clean, distorted cubic TaN(100) surface, N atom (bonded to 3 H, and to Ta of the surface) of intact adsorbed NH3, surface coverage 0.65 nm⁻²
functional: r2SCAN on r2SCAN+rVV10 geometries
remark: the thin slab distorts; the surface is metastable, as it has a lower form
ground-state Bader charge of N: -1.26 e
QTAIM charge of N in the presence of the core hole, including the hole's charge: -1.50 e
gain in QTAIM electron population of the adsorbate due to the core hole (exaggerates the charge transfer): 0.74

a-InGaZnO (In:Ga:Zn = 5:1:3), Ga atom (bonded to 4 O; 3.26 Å from the defect) at an O vacancy holding one H (charge +1; as H on metal; the missing O was bonded to 2 In and 2 Zn; nearest metals Zn at 1.9 Å, Zn at 2.0 Å, In at 2.2 Å, In at 2.4 Å and Ga at 3.3 Å)
functional: HSE06 on r2SCAN geometries
remark: such values missed their lab check; a learned potential made the glass; the sign means little, as η is near 1
⁷¹Ga quadrupolar coupling constant C_Q: 22.1 MHz

TaB₂ (P6/mmm), added Mn atom, B-site kick-out, with the displaced B kept in the cell
functional: r²SCAN
Mn magnetic moment: 0 μ_B
trace of the relaxation volume tensor: 18.7 Å3
closest Mn-B contact: 1.91 Å

a-InGaZnO (In:Ga:Zn = 3:1:2), In atom (bonded to 6 O; 3.81 Å from the defect) at an O vacancy (charge +2; the missing O was bonded to 2 In, 1 Ga and 1 Zn; nearest metals In at 1.9 Å, Ga at 2.0 Å, In at 2.6 Å, In at 2.9 Å and Zn at 3.2 Å)
functional: HSE06 on r2SCAN geometries
remark: such values missed their lab check, which had only other elements; a learned potential made the glass; includes a lasting rearrangement of the glass; the sign means little, as η is near 1
quadrupole coupling constant C_Q of ¹¹⁵In: 241 MHz